We ran PBEsol with spin–orbit coupling + Landauer transport on the fcc Ir(111) / δ-Ni2Si(010) junction (listed bottom to top, common cell with 11:2 surface unit cells, peak strain 2%, successive crystals' close-packed directions rotated 1°) (remark: the same calculation in r2SCAN missed its lab check on sharp joins of pure metals; an idealized interface) and found that its RA product is 1.16 fΩ m², its R̄ (incident from bottom Ir) is 75.1 %, its ⟨R⟩ from the top Ni2Si side is 31.1 % and its ballistic Landauer conductance per unit area is 0.4563 ×10¹⁵ S/m².
When the bcc Mo(110) / C54 TiSi2(001) junction (bottom first and top last, 11:4 matched surface cells, strain ε_max = 2%, close-packed directions offset by 12° from each crystal to the one above, unit cell with a shortest and c longest) is calculated with LAK + Landauer transport (remark: the same calculation in r2SCAN missed its lab check on sharp joins of pure metals; an idealized interface), the RA product is 1.81 fΩ m², the R̄ (incident from bottom Mo) is 71.6 %, the ⟨R⟩ from the top TiSi2 side is 41.5 % and the ballistic Landauer conductance per unit area is 0.3124 ×10¹⁵ S/m².
We ran LAK + Landauer transport on the Σ5 (310)[001] symmetric tilt CSL boundary in Au (fcc) (remark: the same calculation in r2SCAN missed its lab check) and found that its RA product is 0.190 fΩ m², its 1 − T̄ (T̄ = mean electron transmission probability) is 14.5 % and its ballistic Landauer conductance per unit area is 0.7595 ×10¹⁵ S/m².
We ran r²SCAN + Landauer transport on the asymmetric 61.9° grain boundary (1 -5 5)/(-7 -1 1) (Σ17) in CsCl-type RhAl (remark: this method missed its lab check on pure metals' clean boundaries; a form of nearly equal energy has another resistance) and found that its RA product is 6.18 fΩ m², its 1 − T̄ for electrons incident from the (1 -5 5) grain (T̄ = mean transmission probability) is 71.6 %, its 1 − T̄ for electrons incident from the (-7 -1 1) grain (T̄ = mean transmission probability) is 74.5 % and its ballistic Landauer conductance per unit area is 0.1183 ×10¹⁵ S/m².
We ran PBEsol + Landauer transport on the hcp Ru(0001) / 1 atomic plane of bcc Mo(110) / hcp Ru(0001) junction (bottom-to-top order, 15:14:15 commensurate interface supercell (surface cells per layer), max. strain 1.8%, layer-to-layer twist of close-packed rows 11°, then 11°) (remark: the same calculation in r2SCAN missed its lab check on sharp joins of pure metals; an idealized interface; a layer is distorted or partly rebuilt) and found that its RA product is 0.458 fΩ m², its 1 − T̄ (T̄ = mean electron transmission probability) is 43.2 % and its ballistic Landauer conductance per unit area is 0.9419 ×10¹⁵ S/m².
When the [1-10] Σ3 asymmetric tilt GB of face-centered cubic Al, boundary plane (771)/(113) is calculated with r²SCAN + Landauer transport (remark: this method missed its lab check), the RA product is 0.239 fΩ m², the 1 − T̄ for electrons incident from the (771) grain (T̄ = mean transmission probability) is 23.1 %, the 1 − T̄ for electrons incident from the (113) grain (T̄ = mean transmission probability) is 27.1 % and the ballistic Landauer conductance per unit area is 1.050 ×10¹⁵ S/m².
When the Al-on-Ru substitutional defect at a CsCl-type RuAl asymmetric grain boundary (Σ27, 35.4°, (1 -4 1)/(-11 -4 5)) (most stable configuration found, antisite areal density 3.53 nm⁻²) is calculated with r²SCAN + Landauer transport (remark: this method missed its lab check on pure metals' clean boundaries), the RA product is 1.77 fΩ m², the 1 − T̄ for electrons incident from the (1 -4 1) grain (T̄ = mean transmission probability) is 69.6 %, the 1 − T̄ for electrons incident from the (-11 -4 5) grain (T̄ = mean transmission probability) is 70.8 % and the ballistic Landauer conductance per unit area is 0.3968 ×10¹⁵ S/m².
We ran PBEsol + Landauer transport on a melt-quenched TaN film of about 5 Å thickness between two fcc Rh(111) crystals (E_min of 3 small samples, layers bottom to top, close-packed rows parallel, leads mutually aligned) (remark: the same calculation in r2SCAN missed its lab check on sharp joins of pure metals; a learned potential made the glass) and found that its RA product is 2.86 fΩ m², its 1 − T̄ (T̄ = mean electron transmission probability) is 86.3 % and its ballistic Landauer conductance per unit area is 0.3014 ×10¹⁵ S/m².
When the asymmetric 41° grain boundary (1 -1 3)/(-2 -3 4) in MnP-type RhSi is calculated with LAK + Landauer transport (remark: the same calculation in r2SCAN missed its lab check on pure metals' clean boundaries), the RA product is 4.56 fΩ m², the 1 − T̄ for electrons incident from the (1 -1 3) grain (T̄ = mean transmission probability) is 57.4 %, the 1 − T̄ for electrons incident from the (-2 -3 4) grain (T̄ = mean transmission probability) is 62.2 % and the ballistic Landauer conductance per unit area is 0.1312 ×10¹⁵ S/m².
When the bcc Mo(110) / I4/mmm Pt2Si(112) junction (listed bottom to top, common cell with 6:2 surface unit cells, peak strain 2.9%, successive crystals' close-packed directions rotated 16°) is calculated with PBEsol with spin–orbit coupling + Landauer transport (remark: the same calculation in r2SCAN missed its lab check on sharp joins of pure metals; an idealized interface), the RA product is 2.06 fΩ m², the R̄ (incident from bottom Mo) is 72.8 %, the ⟨R⟩ from the top Pt2Si side is 57.3 % and the ballistic Landauer conductance per unit area is 0.3153 ×10¹⁵ S/m².
When the fcc Cu(111) / hcp Ru(0001) junction (listed from the bottom up, matched at 13:12 surface cells, strained by up to 1.4%, each crystal's close-packed rows turned from the last one's by 16°) is calculated with LAK + Landauer transport (remark: the same calculation in r2SCAN missed its lab check; an idealized interface), the RA product is 1.04 fΩ m², the R̄ (incident from bottom Cu) is 49.4 %, the mean electron reflection probability for incidence from the upper Ru is 67.6 % and the ballistic Landauer conductance per unit area is 0.5627 ×10¹⁵ S/m².
We ran r²SCAN + Landauer transport on the hcp Ru(0001) / Pnma Rh2Si(010) junction (listed from the bottom up, matched at 12:2 surface cells, strained by up to 2.4%, each crystal's close-packed rows turned from the last one's by 3°) (remark: this method missed its lab check on sharp joins of pure metals; an idealized interface) and found that its RA product is 2.00 fΩ m², its R̄ (incident from bottom Ru) is 81.9 %, its ⟨R⟩ from the top Rh2Si side is 38.1 % and its ballistic Landauer conductance per unit area is 0.3001 ×10¹⁵ S/m².
When the MnP-type NiSi(010) / about 10 Å of melt-quenched TaN / MnP-type NiSi(010) junction (lowest-energy of 3 small samples, layers listed bottom to top, close-packed rows parallel) is calculated with LAK + Landauer transport (remark: the same calculation in r2SCAN missed its lab check on sharp joins of pure metals; a learned potential made the glass), the RA product is 5.85 fΩ m², the 1 − T̄ (T̄ = mean electron transmission probability) is 76.7 % and the ballistic Landauer conductance per unit area is 0.1311 ×10¹⁵ S/m².
When the bcc W(110)/O (15.8 atoms/nm²)/bcc W(110) interface (stack given from the bottom upwards, close-packed rows aligned) is calculated with r²SCAN + Landauer transport (remark: this method missed its lab check on sharp joins of pure metals; an idealized interface), the RA product is 5.19 fΩ m², the 1 − T̄ (T̄ = mean electron transmission probability) is 80.6 % and the ballistic Landauer conductance per unit area is 0.1552 ×10¹⁵ S/m².
We ran PBEsol + Landauer transport on the Σ31 (7-32)[11-2] symmetric tilt grain boundary in bcc Ta (remark: the same calculation in r2SCAN missed its lab check) and found that its RA product is 0.597 fΩ m², its 1 − T̄ (T̄ = mean electron transmission probability) is 51.6 % and its ballistic Landauer conductance per unit area is 0.8641 ×10¹⁵ S/m².
We ran LAK + Landauer transport on the Σ59 (553)[1-10] symmetric tilt grain boundary in fluorite CoSi2 (remark: the same calculation in r2SCAN missed its lab check on pure metals' clean boundaries; a lower structure may exist) and found that its RA product is 3.68 fΩ m², its 1 − T̄ (T̄ = mean electron transmission probability) is 74.9 % and its ballistic Landauer conductance per unit area is 0.2035 ×10¹⁵ S/m².